formula; space group; case; functional; remark; computed smallest direct gap [eV]
triclinic RbLi₂BiBr₃Cl₃; P1; biaxial ε_∥ = +1%, (100) plane; HISS; -; 4.861
tetragonal GeSi₂; I4₁/amd; ε_[100] = +2%, uniaxial; GFN1-xTB (tight binding); doubtful: the gap is so narrow that the bands may be crossed or inverted; 0.070
tetragonal LuSbO₄; I4₁/a; -; HSE12s; -; 4.601
rhombohedral HgZn₃Se₂Te₂; R3m; -; HSEsol; -; 0.436